Calculated properties

| compound | space group | system | method | remark | formation enthalpy [eV per atom] | experiment |
|---|---|---|---|---|---|---|
| MgRhNiIn | F$\bar{4}$3m, No. 216 | - | r2SCAN | - | -0.4 | - |
| SrPtAuSn$_2$ | P4/nmm, No. 129 | - | HSE06 | doubtful: it includes the strain energy of another functional's geometry | -0.7 | - |
| ScTaS$_4$ | P2/m, No. 10 | - | r²SCAN-L | doubtful: it includes the strain energy of another functional's geometry | -1.5 | - |
| MoNbSe$_4$ | Pmma, No. 51 | - | rVV10 | - | -0.7 | - |
| LaRh$_2$Zn$_5$ | Immm, No. 71 | - | r²SCAN+D3(BJ) | - | -0.4 | - |
| Sc$_2$PdAu | P4/mmm, No. 123 | - | r2SCAN | - | -0.9 | - |
| CsUO$_3$Cl | P2$_1$/m, No. 11 | - | r2SCAN | - | -2.9 | - |
| Mg$_6$Tl$_3$InGa$_6$ | C2, No. 5 | - | MACE-MPA-0 (machine-learned potential) | - | 0.0 | - |
| In$_2$Al$_2$BAs$_5$ | Cm, No. 8 | - | PBEsol | - | -0.1 | - |
| barium diselenite | C2/c, No. 15 | nanosheet, 1 layer thick | LDA | doubtful: it includes the strain energy of another functional's geometry | -1.7 | - |
| Mg$_2$Ir$_2$LiZn$_3$ | C222, No. 21 | - | TM | - | -0.2 | - |
| SbGaTe$_3$ | P2$_1$/m, No. 11 | - | r²SCAN+D3(BJ) | - | -0.2 | - |
| Ti2BN | Cmcm | - | PBEsol | - | -1.4 | - |
| Rb$_2$LiAs | Cmcm, No. 63 | - | rMS-RPBEl | doubtful: it includes the strain energy of another functional's geometry | -0.4 | - |
| wolframite-type magnesium molybdate | - | - | MS1 | doubtful: it includes the strain energy of another functional's geometry | -2.4 | MgMoO4 (monoclinic, C2/m): formation enthalpy -1400.4 kJ/mol, or -2.419 eV/atom (298 K) |
| SrNiAs$_2$ | Cmcm, No. 63 | - | vdW-DF | doubtful: it includes the strain energy of another functional's geometry | -0.7 | - |